First-principles data

TiAl (titanium monoaluminide) (P4/mmm, #123), interstitial fluorine (Fᵢ), p(HF) = p(H₂) = 1 bar, assuming no compound formation; r²SCAN+rVV10 on rescaled r²SCAN geometries (remark: not checked against measurements; run without spin, though r2SCAN would give the crystal moments); log₁₀ c_eq (dissolved F atoms per host atom, T = 100 °C) -13.0; log₁₀ c_eq (dissolved F atoms per host atom, T = 400 °C) -9.3; log₁₀ c_eq (dissolved F atoms per host atom, T = 800 °C) -7.5
TiAl3 (I4/mmm), interstitial F, under 1 bar of F2, if no compound forms; PBEsol on rescaled r²SCAN geometries (remark: not checked against measurements; beyond the dilute limit, so only a formal value); log₁₀ c_eq (dissolved F atoms per host atom, T = 100 °C) 13.2; log₁₀ c_eq (dissolved F atoms per host atom, T = 400 °C) 5.6; log₁₀ c_eq (dissolved F atoms per host atom, T = 800 °C) 2.1
PtAl2 (Fm-3m), interstitial F, under 1 bar each of HF and H2, if no compound forms; r²SCAN (remark: not checked against measurements; a lower, broken-up form of the interstitial isn't counted); log₁₀ c_eq (dissolved F atoms per host atom, T = 100 °C) -16.5; log₁₀ c_eq (dissolved F atoms per host atom, T = 400 °C) -10.7; log₁₀ c_eq (dissolved F atoms per host atom, T = 800 °C) -8.0
Ir (iridium) (Fm3̄m, #225), interstitial fluorine (Fᵢ), p(HF) = p(H₂) = 1 bar, assuming no compound formation; r²SCAN (remark: not checked against measurements); log₁₀ c_eq (dissolved F atoms per host atom, T = 100 °C) -97.2; log₁₀ c_eq (dissolved F atoms per host atom, T = 400 °C) -56.0; log₁₀ c_eq (dissolved F atoms per host atom, T = 800 °C) -36.8
TaN (tantalum mononitride) (P6̄2m, #189), interstitial fluorine (Fᵢ), p(HF) = p(H₂) = 1 bar, assuming no compound formation; RPBE on rescaled r²SCAN geometries (remark: not checked against measurements); log₁₀ c_eq (dissolved F atoms per host atom, T = 100 °C) -36.5; log₁₀ c_eq (dissolved F atoms per host atom, T = 400 °C) -22.7; log₁₀ c_eq (dissolved F atoms per host atom, T = 800 °C) -16.2
NbAl₃ (niobium trialuminide) (I4/mmm, #139), interstitial fluorine (Fᵢ), p(HF) = p(H₂) = 1 bar, assuming no compound formation; RPBE on rescaled r²SCAN geometries (remark: not checked against measurements); log₁₀ c_eq (dissolved F atoms per host atom, T = 100 °C) -37.3; log₁₀ c_eq (dissolved F atoms per host atom, T = 400 °C) -22.6; log₁₀ c_eq (dissolved F atoms per host atom, T = 800 °C) -15.7
W (wolfram) (Im3̄m, #229), interstitial fluorine (Fᵢ), at 1 bar F₂, assuming no compound formation; RPBE on rescaled r²SCAN geometries (remark: not checked against measurements); log₁₀ c_eq (dissolved F atoms per host atom, T = 100 °C) -49.3; log₁₀ c_eq (dissolved F atoms per host atom, T = 400 °C) -29.1; log₁₀ c_eq (dissolved F atoms per host atom, T = 800 °C) -19.7
Mo (molybdenum) (Im3̄m, #229), F bound to a monovacancy, equilibrated vacancies, P_F₂ = 1 bar, provided no compound phase forms; r²SCAN+rVV10 on rescaled r²SCAN geometries (remark: not checked against measurements); log₁₀ c_eq (dissolved F atoms per host atom, T = 100 °C) -17.8; log₁₀ c_eq (dissolved F atoms per host atom, T = 400 °C) -11.2; log₁₀ c_eq (dissolved F atoms per host atom, T = 800 °C) -8.1
CoAl (Pm-3m), interstitial F, under 1 bar each of HF and H2, if no compound forms; PBEsol on rescaled r²SCAN geometries (remark: not checked against measurements; run without spin, though r2SCAN would give the crystal moments); log₁₀ c_eq (dissolved F atoms per host atom, T = 100 °C) -58.6; log₁₀ c_eq (dissolved F atoms per host atom, T = 400 °C) -34.3; log₁₀ c_eq (dissolved F atoms per host atom, T = 800 °C) -22.9
TaSi₂ (tantalum disilicide) (P6₂22, #180), interstitial fluorine (Fᵢ), p(HF) = p(H₂) = 1 bar, assuming no compound formation; r²SCAN+rVV10 on rescaled r²SCAN geometries (remark: not checked against measurements); log₁₀ c_eq (dissolved F atoms per host atom, T = 100 °C) -53.6; log₁₀ c_eq (dissolved F atoms per host atom, T = 400 °C) -31.8; log₁₀ c_eq (dissolved F atoms per host atom, T = 800 °C) -21.5
WN (tungsten mononitride) (Pm3̄m, #221), interstitial fluorine (Fᵢ), F_N plus the kicked-out N atom, p_F₂ = 1 bar, competing compounds not considered; r²SCAN (remark: not checked against measurements; the lowest interstitial has a host atom off its site, which may take a high barrier to reach; in the undisturbed crystal it would dissolve less, bind to vacancies much more strongly and perhaps move faster; beyond the dilute limit, so only a formal value); log₁₀ c_eq (dissolved F atoms per host atom, T = 100 °C) 11.9; log₁₀ c_eq (dissolved F atoms per host atom, T = 400 °C) 4.8; log₁₀ c_eq (dissolved F atoms per host atom, T = 800 °C) 1.6
TiN (titanium mononitride) (Fm3̄m, #225), interstitial fluorine (Fᵢ), p(HF) = p(H₂) = 1 bar, assuming no compound formation; r²SCAN+rVV10 on rescaled r²SCAN geometries (remark: not checked against measurements); log₁₀ c_eq (dissolved F atoms per host atom, T = 100 °C) -74.0; log₁₀ c_eq (dissolved F atoms per host atom, T = 400 °C) -43.3; log₁₀ c_eq (dissolved F atoms per host atom, T = 800 °C) -29.1
Cu (copper) (Fm3̄m, #225), interstitial fluorine (Fᵢ), p(HF) = p(H₂) = 1 bar, assuming no compound formation; r²SCAN+rVV10 on rescaled r²SCAN geometries (remark: not checked against measurements); log₁₀ c_eq (dissolved F atoms per host atom, T = 100 °C) -45.1; log₁₀ c_eq (dissolved F atoms per host atom, T = 400 °C) -26.9; log₁₀ c_eq (dissolved F atoms per host atom, T = 800 °C) -18.3
Ni₃Al (trinickel aluminide) (Pm3̄m, #221), interstitial fluorine (Fᵢ), p(HF) = p(H₂) = 1 bar, assuming no compound formation; r²SCAN (remark: not checked against measurements; run without spin, though r2SCAN would give the crystal moments); log₁₀ c_eq (dissolved F atoms per host atom, T = 100 °C) -52.3; log₁₀ c_eq (dissolved F atoms per host atom, T = 400 °C) -31.1; log₁₀ c_eq (dissolved F atoms per host atom, T = 800 °C) -21.2
AuAl2 (Fm-3m), interstitial F, under 1 bar of F2, if no compound forms; PBEsol on rescaled r²SCAN geometries (remark: not checked against measurements; beyond the dilute limit, so only a formal value); log₁₀ c_eq (dissolved F atoms per host atom, T = 100 °C) 18.7; log₁₀ c_eq (dissolved F atoms per host atom, T = 400 °C) 9.0; log₁₀ c_eq (dissolved F atoms per host atom, T = 800 °C) 4.6
Al (aluminium) (Fm3̄m, #225), F bound to a monovacancy, equilibrated vacancies, P_F₂ = 1 bar, provided no compound phase forms; r²SCAN (remark: not checked against measurements; beyond the dilute limit, so only a formal value); log₁₀ c_eq (dissolved F atoms per host atom, T = 100 °C) 29.7; log₁₀ c_eq (dissolved F atoms per host atom, T = 400 °C) 15.1; log₁₀ c_eq (dissolved F atoms per host atom, T = 800 °C) 8.4